When F occupying the oxygen site in underdense a-InGaZnO4 (ρ = 5.53 g cm⁻³) (parent site O, CN = 3: Ga (1.86 Å), Zn (1.96 Å), In (2.11 Å)) is calculated with DD-PBE0 (remark: a learned potential made the glass; not checked against measurements; one site in one model; includes a lasting rearrangement of the glass), the (1+/1−) level's depth below the conduction band minimum is 0.16 eV.
When a free-standing (101) film of 5 cation layers cut from tetragonal (P42/nmc) HfO2 (indexed on a 3.6 × 3.6 × 5.2 Å cell, with 6 H2O taken up on each face per 45 Å² cell) is calculated with r²SCAN+rVV10 (remark: not checked against measurements; some molecules are loosely bound and turn easily; sensitive to the arrangement of H; the k-mesh can miss a band edge), the ionization energy averaged over both surfaces is 5.74 eV, the mean electron affinity of the two faces is 0.86 eV and the theoretical E_g (counting any surface states) is 4.9 eV.
When acetylacetone (enol) adsorbed on amorphous SiO2 with 4.1 OH per nm² (molecular adsorbate, areal density 0.69 nm⁻²) is calculated with RPBE-D3//r²SCAN+rVV10 (remark: the same calculation in r2SCAN+rVV10 missed its lab check; one small patch, and a learned potential made the glass; the surface is metastable, as it has a lower form), the adsorption energy (negative if bound) is -1.06 eV.
We ran r²SCAN on Pca2₁ HfO2 with 3.12% Mg on cation sites, compensated by vacancies on 1.56% of O sites ((001) thin film, in-plane biaxial strain -3%, one Hf31MgO63 quasirandom supercell, homogeneous ferroelectric switching with the path passing through the tetragonal polymorph) (remark: the same calculation in r2SCAN+rVV10 missed its lab check; real films switch at far lower fields) and found that its forward-switching intrinsic E_c, from the steepest gradient of the energy–polarization path is 17.6 MV/cm and its ideal coercive field from the steepest point of the switching energy profile, backward is 15.5 MV/cm.
We ran r²SCAN+rVV10//rev-vdW-DF2 on adsorbed AlH2(CH3CH(CH3)O) on Al3Ti(110) with Al termination (remark: the same calculation in rev-vdW-DF2 missed its lab check on binding energies) and found that its harmonic ΔG_ads at 200 °C, 10 Pa is -1.23 eV, its harmonic ΔG_ads at 300 °C, 10 Pa is -0.94 eV and its harmonic ΔG_ads at 400 °C, 10 Pa is -0.66 eV.
We ran PBEsol on HSE06 geometries on Cr on Si's site in β-Si3N4 in P63/m (charge -2, spin 2, about Cs symmetry, nucleus: N with 2 Si at 1.65 to 1.66 Å and 1 Cr at 1.94 Å, 1.94 Å from the atom with the most spin) (remark: the sign means little, as η is near 1) and found that its C_Q(¹⁴N) is 1.08 MHz.
We ran PBEsol on rescaled r²SCAN geometries on one F atom captured by the Co monovacancy in CoAl (cobalt monoaluminide) in Pm-3m (relative to the vacancy-free host, F adjacent to 1 Co and 4 Al, HF as F source and H2 as by-product, pure Co as reservoir for the removed Co) (remark: not checked against measurements; run without spin, though r2SCAN would give the crystal moments) and found that its solution energy E_sol excluding zero-point energy is 2.49 eV and its zero-point-corrected dissolution energy (zero-point term from r²SCAN) is 2.41 eV.
When S substituting for Rh at the (111) coherent twin boundary in Rh (metallic rhodium) in Fm-3m is calculated with r²SCAN, the Bader charge of S at the site nearest the fault plane is -0.33 e, the nearest-neighbour distance of S at the site closest to the fault plane is 2.329 Å, the QTAIM charge of S at a site remote from the fault is -0.33 e, the shortest interatomic distance to S at a site far from the fault is 2.333 Å and the defect relaxation volume away from the fault, in the bulk-like region is 2.2 Å3.
When an isolated neutral Be–Cd atom pair (lowest unrestricted SCF solution located) is calculated with scalar-relativistic CCSD(T) (remark: unlike r2SCAN's), the number of unpaired electrons (n_α − n_β) at r = 1.6 Å is 0.00 and the number of unpaired electrons (n_α − n_β) at r = 1.8 Å is 0.00.
We ran ωB97M-V//ωB97X-D3(BJ) on the gas-phase dissociation Ti(SiMe3)Cl3⁻ → TiCl3⁻ + SiMe3 (remark: not checked against measurements) and found that its E_diss at 0 K is 2.12 eV.
When monoclinic P21/c ZrO2 with 9.38% cation-site Be doping and 4.69% of O sites vacant for charge compensation (stress-free, Zr29Be3O61 SQS supercell, one configuration) is calculated with r²SCAN+rVV10, the average Bader charge of Be is 1.76 e, the average Bader charge of Zr is 2.68 e and the average Bader charge of O is -1.36 e.
When gaseous EtCp⁺ (triplet, cation of: ethylcyclopentadienyl radical) is calculated with B2GP-PLYP-D3(BJ)//ωB97X-D3(BJ) (remark: the singlet is spin-contaminated, so the true gap may differ much; a ground state's spin is unsure), the ΔE_elec(singlet − triplet) is 0.18 eV.
When dissociative electron ionisation of an isolated IrCl(CO)2 molecule into Ir(CO)2⁺, atomic chlorine and 2 outgoing electrons is calculated with B2GP-PLYP-D3(BJ)//ωB97X-D3(BJ) (remark: not checked against measurements; a ground state's spin is unsure), the 0 K thermochemical threshold energy is 12.51 eV.
When a Cl adatom on Ir(111) is calculated with transition-state theory on PBEsol with r²SCAN+rVV10's prefactor (remark: the same calculation in r2SCAN+rVV10 missed its lab check on barriers; only a scale, as the barrier is under 3 kT), the Γ_hop per path in the easiest direction at 400 °C is 2.5e+11 s⁻¹.
When an N atom (in C3H3N2; bonded to 2 C, and to 2 Mo of the surface) of reacted imidazole (split into C3H3N2 (on Mo) and H (on Mo)) on Mo(110) with half a monolayer of O adsorbed at three-fold hollows in a (2×1) pattern (coverage = 0.89/nm2) is calculated with r²SCAN ΔSCF on r²SCAN+rVV10 geometries (remark: not checked against measurements; other products may be lower), the core-level N 1s binding-energy shift (relative to N bonded to 2 C in gaseous imidazole, after adding the adsorbate-free surface's work function) is -0.20 eV, the initial-state part of the N 1s shift (relative to N bonded to 2 C in gaseous imidazole, after adding the adsorbate-free surface's work function) is 2.97 eV and the final-state (screening) part of the N 1s shift (relative to N bonded to 2 C in gaseous imidazole, after adding the adsorbate-free surface's work function) is -3.17 eV.
We ran HSE06 on r²SCAN geometries on an In atom (with a share of the trapped electrons; neighbours O at 2.14, 2.15, 2.20 and 2.34 Å; nearest metal Ga at 2.69 Å; 1.87 Å from the defect) at an O vacancy holding one H (charge -1; as H on metal; the missing O was bonded to 1 In, 1 Ga and 2 Zn; nearest metals Ga at 1.5 Å, In at 1.9 Å, Zn at 2.2 Å, In at 3.0 Å and In at 3.6 Å) in amorphous In-Ga-Zn oxide (In:Ga:Zn = 2:1:2) (remark: such values missed their lab check, which had only other elements; a learned potential made the glass; metals trap two of the electrons, and in HSE06 such forms are almost never as stable as charge +1) and found that its ¹¹⁵In quadrupole coupling C_Q (eQV_zz/h) is -276 MHz and its EFG asymmetry parameter η is 0.68.
When 1/6[11-2](111) slip in Ge (germanium) in Fd-3m (glide-set plane, stretched 3% along the slip-plane normal, with the work term of that constant normal stress included in the energy) is calculated with r²SCAN, the Burgers vector magnitude of the slip is 2.318 Å.
We ran DD-PBE0 on HSE06 geometries on the Fe_i–Sn_Si complex in diamond cubic elemental silicon in Fd-3m (charge +1, spin 3/2, about C2v symmetry, nucleus: Si with 4 Si at 2.34 to 2.41 Å and 1 Fe at 2.77 Å, 2.77 Å from the atom with the most spin, mean of 4 alike) and found that its N↑ − N↓ in the atom's Voronoi cell is -0.003 electrons.
When the aqueous cleavage of the Si-Si bond of SiH(OH)-Si on an edge of a ten-atom cage cut from silicon and capped with H, as on a (100) face (a cluster model of silicon) by OH⁻ (3 further explicit waters, etchant at 1 mol/L, associative path) is calculated with ωB97M-V/SMD//B3LYP-D4 (remark: this method missed its lab check), the Gibbs free energy of the product complex relative to the separated reactants at 25 °C is -86.5 kJ mol⁻¹.
We ran r²SCAN+rVV10 on rescaled rev-vdW-DF2 geometries on a single iodine atom substituted into the copper lattice 3.6 Å beneath the (100) face (remark: the same calculation in rev-vdW-DF2 missed its lab check on pure metals) and found that its I-for-Cu substitutional energy with μ(I) = E(HI, gas) − ½E(H2, gas) and μ(Cu) = E(solid Cu) per atom is 2.83 eV and its segregation energy relative to the equivalent site 5.4 Å below the surface (negative if this site is favored) is 0.16 eV.
We ran r²SCAN+rVV10 on Rh_2/ML-MoS2 (ML = monolayer) (lowest total energy among the structures sampled, no cluster-surface reaction) (remark: this method missed its lab check) and found that its binding energy per atom relative to isolated adatoms (positive = bound) is 0.33 eV, its detachment energy of one atom to an isolated adatom is 0.67 eV, its energy per atom relative to the bulk metal is 2.48 eV and its binding energy per atom relative to free atoms (positive = bound) is 3.31 eV.
When atomic H adsorbed on Si-terminated CoSi2(111) precovered with 2.0 Co(Cp) per nm² (1.49 nm² of surface per periodic cell) is calculated with RPBE//rev-vdW-DF2 (remark: the same calculation in rev-vdW-DF2 missed its lab check on clean surfaces; the clean surface's cell may differ in width), the ΔE_ads relative to the clean surface (positive = weaker adsorption) is 0.14 eV.
When CH3NHC on Ru(0001) is calculated with r²SCAN+rVV10//rev-vdW-DF2 (remark: the same calculation in rev-vdW-DF2 missed its lab check), the formation energy E_f with respect to gaseous CH4, NH3 and H2 is 1.28 eV.
We ran r²SCAN on F_O in quartz-type germanium oxide (net charge -1 e) (remark: such values missed their lab check) and found that its initial-state shift in Ge 2p core-electron binding energy (ΔCEBE) from its perfect-crystal value, for a single atom 1.4 Å from the defect center is -0.94 eV, its initial-state shift in Ge 2p core-electron binding energy (ΔCEBE) from its perfect-crystal value, for a single atom 2.1 Å from the defect center is -0.98 eV, its initial-state shift in O 1s core-electron binding energy (ΔCEBE) from its perfect-crystal value, for a single atom 2.5 Å from the defect center is -1.04 eV, its initial-state shift in O 1s core-electron binding energy (ΔCEBE) from its perfect-crystal value, for a single atom 2.6 Å from the defect center is -0.98 eV, its initial-state shift in O 1s core-electron binding energy (ΔCEBE) from its perfect-crystal value, for a single atom 2.8 Å from the defect center is -0.82 eV and its initial-state shift in Ge 2p core-electron binding energy (ΔCEBE) from its perfect-crystal value, for a single atom 3.0 Å from the defect center is -0.54 eV.